Task: estimate the r2SCAN on r2SCAN+rVV10 geometries result for a C atom (bonded to H, 2 C and In; one of 3 alike) of intact adsorbed InCp on pristine copper (111) substrate (coverage 1.14 per nm²) (remark: a charge-transfer final state, so the main line may lie higher).
Answer: atoms-in-molecules (AIM) charge on C with the core vacancy present and its charge counted -1.26 e and Bader electron gain ΔN of the adsorbate in response to core ionization (overestimates the transferred charge) 0.63

Task: estimate the HSE06 result for substitutional germanium on the zirconium site adjacent to substitutional silicon on the zirconium site in monoclinic zirconia [No. 14] (charge -1, spin 1/2, about C1 symmetry, nucleus: Ge with 3 O at 1.82 to 1.87 Å, part of the defect and with the most spin) (remark: this charge is never the stable one).
Answer: ⁷³Ge NQCC (eQV_zz/h) 34.4 MHz, η_Q 0.49, Voronoi spin population of the atom 0.485 electrons, N_s↑ − N_s↓ in the atom's PAW sphere 0.280 electrons, PAW-sphere p spin population of the atom 0.140 electrons and d-orbital spin population in the atom's PAW sphere -0.001 electrons

Q: What does TASK give for interstitial C near the interface of SiO2 on 4H-SiC(1-100) (1.0 Å into the amorphous SiO2 from interface 2, bonded to 1 C + 3 Si at charge +2, bonded to 1 C + 2 Si at charge -2) (remark: one site in one model; includes a wider rearrangement of the stack; the defect moves or rebonds away from this site; not converged with the cell's size; the same calculation in HSE06 missed its lab check)?
A: The effective correlation energy U (negative for negative-U behavior), charge state 0 is 3.95 eV.

Q: What does DD-PBE0 on HSE06 geometries give for substitutional silicon on the gallium site adjacent to a gallium vacancy in gallium phosphide (charge +1, spin 3/2, about Cs symmetry, nucleus: P with 1 Si at 2.26 Å and 2 Ga at 2.40 Å, 3.87 Å from the atom with the most spin) (remark: the ground state is unsure; the isotropic part lacks core polarization)?
A: The ³¹P Fermi contact hyperfine constant is 167 MHz and the axial hyperfine parameter b of phosphorus-31 (with A∥ = a + 2b) is 28.8 MHz.

Q: What does HSE06 give for interstitial-type H defect near the interface of an orthorhombic Hf0.5Zr0.5O2(100) layer on non-crystalline Al2O3 (0.9 Å into the orthorhombic Hf0.5Zr0.5O2 from interface 2, bonded to 1 O at charge +1, bonded to 1 Al + 1 Hf + 1 Zr at charge -1) (remark: one site in one model; the H stays a proton, with its electrons on the stack's own atoms; this method missed its lab check)?
A: The effective correlation energy U (negative for negative-U behavior), charge state 0 is -2.52 eV.

Q: What does HSE06 give for substitutional chromium on the boron site in boron nitride [No. 216] (charge -2, spin 5/2, about Td symmetry, nucleus: Cr with 4 N at 1.88 Å, part of the defect and with the most spin) (remark: transition-metal guests' couplings missed their lab check; the orbital term is left out, and may be large)?
A: The isotropic component of the chromium-53 hyperfine tensor is 13.7 MHz and the b(⁵³Cr) (hyperfine convention A∥ = a_iso + 2b) is 0.00 MHz.

Q: What does RPBE//rev-vdW-DF2 give for CH3O* on (CH3)3CN-precovered Mo(321), 3.0 (CH3)3CN nm⁻² (1.67 nm² cell) (remark: the same calculation in rev-vdW-DF2 missed its lab check on clean surfaces; the layer has a lower arrangement that the search missed; the search may have missed a lower arrangement of the layer; the clean surface's cell may differ in width)?
A: The change in E_ads with respect to the pristine surface (positive = less strongly bound) is 0.61 eV.

Q: What does G0W0@ωB97X-D3(BJ)//ωB97X-D3(BJ) give for gaseous B(OH)2 (name: dihydroxoboron) (remark: not checked against measurements)?
A: The vertical ionization energy from occupied level 7 (counted from the HOMO, degenerate levels as one) is 17.9 eV, the vertical ionization energy from occupied level 8 (counted from the HOMO, degenerate levels as one) is 20.5 eV, the vertical ionization energy from occupied level 9 (counted from the HOMO, degenerate levels as one) is 32.2 eV and the vertical ionization energy from occupied level 10 (counted from the HOMO, degenerate levels as one) is 32.9 eV.

Q: What does rev-vdW-DF2 give for Pd-doped Nb(110) (one substitutional Pd in the topmost layer)?
A: The height of Pd relative to the top atomic plane of the clean surface is -0.09 Å, the displacement Δr of Pd from its nominal lattice site is 0.09 Å, the nearest Pd–Nb separation is 2.71 Å, the AIM atomic charge q_Pd is -1.06 e and the maximum host-atom displacement Δr_max is 0.08 Å.

Q: What does r2SCAN+rVV10//rev-vdW-DF2 give for N2 dissociation (N2* → 2 N*) on Ru(10-15) with 8.9 preadsorbed NH per nm² (1.35 nm² cell) (remark: the same calculation in rev-vdW-DF2 missed its lab check on clean surfaces' barriers; the layer rearranges into a higher form than its reference, and a lower one may exist; the barrier may be too high, as the path starts above the reactants' lowest state)?
A: The activation energy of the reverse reaction from the separately adsorbed products is 1.21 eV.

Task: estimate the r2SCAN+rVV10 result for antipolar orthorhombic (Pbca) ZrO2 doped with 12.5 cat.% Al, charge-compensated by oxygen vacancies on 3.12% of the O sites (clamped to the polar phase's (111) plane at 0% biaxial strain, in its own lowest orientation, one quasi-random Zr28Al4O62 cell).
Answer: cell volume divided by the number of cation sites 32.93 Å3 and half the trace of the in-plane stress tensor (tensile positive) 0.2 GPa

Task: estimate the r2SCAN on HSE06 geometries result for substitutional platinum on the silicon site in 3C-silicon carbide (3C polytype, charge -1, spin 3/2, about Td symmetry, nucleus: Pt with 4 C at 2.07 Å, part of the defect and with the most spin).
Answer: Voronoi spin population of the atom 0.801 electrons